Simulation summary

crystal & space group & case & functional & result & experiment \\
\hline
Hf2As3PS4 & R3m & - & r²SCAN+rVV10 & formation energy from the elements -1.05 eV/atom & - \\
Bi$_{2}$K$_{3}$ & C2/c & - & r²SCAN+rVV10 & ρ$_{calc}$ 4.40 g/cm^3; formation energy ΔE$_{cp}$ relative to the most competing phases 20 meV per atom; cohesive energy (E$_{coh}$) 2.04 eV/atom; density of states at the Fermi level 0.75 per eV per atom & - \\
In$_{8}$NiZr$_{2}$ & P4/mmm & spin-unpolarized & r2SCAN meta-GGA & ρ$_{calc}$ 8.14 g/cm^3; cohesive energy (E$_{coh}$) 3.46 eV/atom; density of states at the Fermi level 0.406 per eV per atom & - \\
CaCu2 & P6/mmm & - & r2SCAN meta-GGA & shear modulus G 25 GPa; tensile modulus 67 GPa & - \\
nickel(II) oxide & P6$_{3}$/mmc & - & r2SCAN meta-GGA & ρ$_{calc}$ 6.82 g/cm^3; formation energy ΔE$_{cp}$ relative to the most competing phases 68 meV per atom; cohesive energy (E$_{coh}$) 4.85 eV/atom & NiO (Fm-3m): cohesive energy 4.8 eV per atom; NiO (bunsenite, Fm-3m): density 6.67 g/cm³ \\
Fe$_{2}$LiF$_{6}$ & P321 & - & r²SCAN+U & net spin moment 0.63 μB/atom & - \\
Cs2BiAuF6 & Fm-3m & - & r2SCAN meta-GGA & r2SCAN high-frequency relative permittivity 3.27 & - \\
Rb2Pd7As4 & R-3m & - & DFT (PBEsol) & ρ$_{calc}$ 7.50 g/cm^3; density of states at the Fermi level 0.54 per eV per atom & - \\